r²SCAN with spin–orbit coupling predicts that C32H36N2 (P-1) has a valence-band spin-splitting energy of 0.00 meV, a linear-in-k valence-band spin-splitting parameter of 0.00 eV Å, a spin splitting of the conduction band of 0.00 meV and a conduction band spin splitting parameter α_c of 0.00 eV Å.

r²SCAN with spin–orbit coupling gives Cd3(TeO3)2Cl2 (C2/m) a valence-band spin-splitting energy of 0.00 meV, a linear-in-k valence-band spin-splitting parameter of 0.00 eV Å, a spin splitting of the conduction band of 0.00 meV and a conduction band spin splitting parameter α_c of 0.00 eV Å.

r²SCAN with spin–orbit coupling predicts that In3TeCl7 (Cm, monoclinic) has a valence-band spin-splitting energy of 42 meV, a linear-in-k valence-band spin-splitting parameter of 0.55 eV Å, a spin splitting of the conduction band of 0.00 meV and a conduction band spin splitting parameter α_c of 0.22 eV Å.

r²SCAN with spin–orbit coupling predicts that CdInIO6 (P-31c, trigonal) has a valence-band spin-splitting energy of 0.00 meV, a linear-in-k valence-band spin-splitting parameter of 0.00 eV Å, a spin splitting of the conduction band of 0.00 meV and a conduction band spin splitting parameter α_c of 0.00 eV Å.

r²SCAN with spin–orbit coupling gives Hf2ON2 (P1) a valence-band spin-splitting energy of 32 meV, a spin splitting of the conduction band of 0.00 meV and a conduction band spin splitting parameter α_c of 0.07 eV Å.

r²SCAN with spin–orbit coupling predicts that Li4VO4F (Cc, monoclinic) has a valence-band spin-splitting energy of 0.00 meV and a spin splitting of the conduction band of 0.00 meV.

r²SCAN with spin–orbit coupling gives C2H3N5O2 (P21/c) a valence-band spin-splitting energy of 0.00 meV, a linear-in-k valence-band spin-splitting parameter of 0.00 eV Å, a spin splitting of the conduction band of 0.00 meV and a conduction band spin splitting parameter α_c of 0.00 eV Å.

r²SCAN with spin–orbit coupling gives alpha-ruthenium tetraphosphide (P21/c, monoclinic) a valence-band spin-splitting energy of 0.00 meV, a linear-in-k valence-band spin-splitting parameter of 0.00 eV Å, a spin splitting of the conduction band of 0.00 meV and a conduction band spin splitting parameter α_c of 0.00 eV Å.

r²SCAN with spin–orbit coupling predicts that SrCaAs2 (P-62m, hexagonal) has a valence-band spin-splitting energy of 0.00 meV and a spin splitting of the conduction band of 0.00 meV.

r²SCAN with spin–orbit coupling predicts that strontium gallate (SrGa2O4) (P21/c, monoclinic) has a valence-band spin-splitting energy of 0.00 meV, a linear-in-k valence-band spin-splitting parameter of 0.00 eV Å, a spin splitting of the conduction band of 0.00 meV and a conduction band spin splitting parameter α_c of 0.00 eV Å.

r²SCAN with spin–orbit coupling predicts that CsKTiSe3 (C2/m) has a valence-band spin-splitting energy of 0.00 meV, a linear-in-k valence-band spin-splitting parameter of 0.00 eV Å, a spin splitting of the conduction band of 0.00 meV and a conduction band spin splitting parameter α_c of 0.00 eV Å.

r²SCAN with spin–orbit coupling predicts that K2(NH3)H2 (Cm, monoclinic) has a valence-band spin-splitting energy of 0.00 meV and a spin splitting of the conduction band of 0.00 meV.

r²SCAN with spin–orbit coupling predicts that K3I2Br (Immm) has a valence-band spin-splitting energy of 0.00 meV, a linear-in-k valence-band spin-splitting parameter of 0.00 eV Å, a spin splitting of the conduction band of 0.00 meV and a conduction band spin splitting parameter α_c of 0.00 eV Å.

r²SCAN with spin–orbit coupling predicts that NaBa4Al2B8O18Cl3 (P42nm, tetragonal) has a valence-band spin-splitting energy of 0.00 meV and a spin splitting of the conduction band of 0.00 meV.

r²SCAN with spin–orbit coupling gives Cs6SI2Br2 (C2/m, monoclinic) a valence-band spin-splitting energy of 0.00 meV, a linear-in-k valence-band spin-splitting parameter of 0.00 eV Å, a spin splitting of the conduction band of 0.00 meV and a conduction band spin splitting parameter α_c of 0.00 eV Å.

r²SCAN with spin–orbit coupling gives zinc monoantimonide (ZnSb) (P21/c, monoclinic) a valence-band spin-splitting energy of 0.00 meV, a linear-in-k valence-band spin-splitting parameter of 0.00 eV Å, a spin splitting of the conduction band of 0.00 meV and a conduction band spin splitting parameter α_c of 0.00 eV Å.